Simulation summary

Sn$_3$S$_2$Se$_4$ (space group P3m1, #156), -0.75% uniaxial strain parallel to [1$\bar{1}$00] | r²SCAN+D3(BJ) | electron effective mass m*: 0.37 mₑ
K2Hg3Si2S8 (space group C2), on the lattice of K2Hg3Ge2S8 | DFT-PBEsol | electron effective mass m*: 0.43 mₑ
NbBiSn$_2$O$_6$ (space group Amm2, #38) | WC (remark: doubtful) | electron effective mass m*: 1.17 mₑ
ilmenite-type MgSnO3 (space group R-3), -0.5% biaxial strain in the (0001) plane | WC | electron effective mass m*: 0.27 mₑ
InCa$_2$SbO$_6$ (space group P4/mmm, #123) | DFT-PBEsol (remark: doubtful: the gap is so narrow that the bands may be inverted) | electron effective mass m*: 0.26 mₑ
lead zirconium oxide (space group Amm2, #38), +2% (001) biaxial strain | GLLB-SC | electron effective mass m*: 0.40 mₑ
Ta3NbO10 (space group Pmm2), +2% biaxial strain in the (100) plane | DFT-PBEsol | electron effective mass m*: 0.55 mₑ
MoZrLi$_2$O$_6$ (space group R3, #146), at p = 7.5 GPa | DFT-PBE (remark: doubtful) | electron effective mass m*: 1.47 mₑ
Cd3Zn3TeS2Se3 (space group P31m) | DFT (LDA) | electron effective mass m*: 0.09 mₑ
GeTiO3 (space group Pm-3m) | WC | electron effective mass m*: 0.28 mₑ
H2TaNbO6 (space group R3) | PBE+D3(BJ) | electron effective mass m*: 0.78 mₑ
Se$_5$S (space group P1, #1), +2% strain along the [001] axis, no transverse cell relaxation | r²SCAN+D3(BJ) | electron effective mass m*: 0.27 mₑ